Simulation summary

Compound, Case, Method, Shortest bond from adsorbate H to surface Ni [Å]
atomic H adsorbed on Al/Ni-terminated NiAl(110) precovered with 1.2 iPr-amd per nm², "1.64 nm² cell, iPr-amd: N,N'-diisopropylacetamidinate", rev-vdW-DF2, 1.70